Calculated properties

| formula | system | method | remark | energy of the switched state relative to the initial state, with the dopant sites unchanged [meV per formula unit] | Ps along c (ΔP/2) [μC/cm²] |
|---|---|---|---|---|---|
| polar orthorhombic (Pca21) HfO2 with Al on 18.8% of the cation sites and compensating vacancies on 4.69% of the O sites | stress-free, one quasi-random Hf26Al6O61 cell, uniform polarization reversal with the polar and spacer layers swapping roles | r2SCAN+rVV10 | not checked against measurements; the polar phase is strongly distorted | 6.0 | 28.0 |